First-principles data

Ca3Te2Se (Immm), holes by r2SCAN + spin-orbit coupling → maximum S²σ/τ at 300 K for abs(S) ≥ 100 μV/K 3.1 ×10¹⁰ W/(m K² s)
PbAs2O6 (P-31m), electrons by r2SCAN + spin-orbit coupling → S (600 K, doping 1e+18 cm⁻³) -458 μV K⁻¹, S (600 K, doping 1e+19 cm⁻³) -264 μV K⁻¹, S (600 K, doping 1e+20 cm⁻³) -101 μV K⁻¹
monoclinic Li3Ba2NbN4 (C2/c, No. 15), electrons in the conduction band by HSE06 + spin-orbit coupling → S (600 K, doping 1e+18 cm⁻³) -740 μV K⁻¹, S (600 K, doping 1e+19 cm⁻³) -541 μV K⁻¹, S (600 K, doping 1e+20 cm⁻³) -343 μV K⁻¹, S (600 K, doping 1e+21 cm⁻³) -150 μV K⁻¹
triclinic InSe3 (P1, No. 1), for T = 300 K by r2SCAN+rVV10 → a-axis lattice thermal conductivity of a single 100 nm grain 1.7 W/m·K, b-axis κ_ph within one 100 nm crystallite 0.53 W/m·K, intragranular κ_lat along the c axis (grain size 100 nm) 0.78 W/m·K
ZnIn4P4S (R3m) by HSE06 + spin-orbit coupling → S (undoped, τ ∝ 1/DOS, 900 K) -760 μV K⁻¹
TiO2-II (Pbcn, No. 60) by r2SCAN meta-GGA → directionally averaged high-frequency permittivity 6.70, mean static relative permittivity ε_s 56.4, mean polar optical phonon energy 95 meV, mean phonon frequency 49 meV [experiment: TiO2 (rutile, P42/mnm): electronic permittivity 7 (single crystal, direction not clearly stated), static permittivity 85 (ceramic, 99.5% TiO2)]
orthorhombic ordered Mg0.75Hg0.25Se (Pmn2_1, No. 31) by r2SCAN+rVV10 (remark: without LO-TO splitting) → ω_max(Γ) 308 cm⁻¹
monoclinic BaMg3TiN4 (Cm, No. 8) by HSE06 hybrid DFT → electronic dielectric constant 5.55, RI 2.36, birefringence 0.067, below-bandgap Fresnel reflectance 0.163, electronic polarizability 18.0 Å³ per formula unit
rhombohedral HgGa4P4Se (R3m, No. 160) by r2SCAN + spin-orbit coupling (remark: The undoped crystal's own electrons and holes change the coefficient by 10 μV/K or more up to 10¹⁸ per cm³ at 900 K, and the second set's often at heavier doping and lower temperature too. Those values hang on the gap, and on giving electrons and holes the same relaxation time. r2SCAN usually makes a gap too narrow. HSE06 gives these bands a gap of 1.53 eV) → Seebeck coefficient along a at zero doping and T = 600 K -607 μV K⁻¹, Seebeck coefficient along a at zero doping and T = 900 K -459 μV K⁻¹, Seebeck coefficient along c at zero doping and T = 600 K -1072 μV K⁻¹, Seebeck coefficient along c at zero doping and T = 900 K -820 μV K⁻¹
trigonal HfTi2S6 (P-31m, No. 162) by r2SCAN+rVV10 → E_hull 14 meV per atom, cohesive energy (E_coh) 5.48 eV atom⁻¹, density ρ 4.23 g/cm3, formation enthalpy with spin-orbit coupling -1.598 eV atom⁻¹
orthorhombic CaSnSeS (Pmm2, No. 25), electrons in the conduction band by HSE06 + spin-orbit coupling → S (600 K, doping 1e+18 cm⁻³) -29 μV K⁻¹, S (600 K, doping 1e+19 cm⁻³) -177 μV K⁻¹, S (600 K, doping 1e+20 cm⁻³) -98 μV K⁻¹
monoclinic HAsTeO5 (P2_1/c, No. 14) by r2SCAN+rVV10 → maximum phonon frequency 2938 cm⁻¹, frequency of the uppermost LO branch as q → 0 2937 cm⁻¹, phonon band center 535 cm⁻¹, Debye temperature from the first moment of the phonon density of states 1026 K, max. phononic bandgap width 1636 cm⁻¹, vibrational zero-point energy 99.5 meV per atom
triclinic YMnGeO5 (P-1, No. 2) by r2SCAN+U → Y a-axis RMS displacement at 298 K 0.070 Å, u_rms(Y) along b at 298 K 0.077 Å, rms vibrational amplitude of yttrium in the c direction at 298 K 0.078 Å, Mn a-axis RMS displacement at 298 K 0.071 Å, u_rms(Mn) along b at 298 K 0.065 Å, rms vibrational amplitude of manganese in the c direction at 298 K 0.060 Å
tetragonal TiGeO3 (I4/m, No. 87), holes by HSE06 + spin-orbit coupling → S (900 K, doping 1e+18 cm⁻³) 736 μV K⁻¹, S (900 K, doping 1e+19 cm⁻³) 538 μV K⁻¹, S (900 K, doping 1e+20 cm⁻³) 345 μV K⁻¹, S (900 K, doping 1e+21 cm⁻³) 180 μV K⁻¹
CaCuP2O7 (P21/c), at 300 K by r2SCAN meta-GGA → phonon frequency below which 50% of the heat is carried 64 cm⁻¹, phonon frequency below which 90% of the heat is carried 174 cm⁻¹
WZ InP by r2SCAN+rVV10 and r2SCAN → mean longitudinal optical phonon energy 42 meV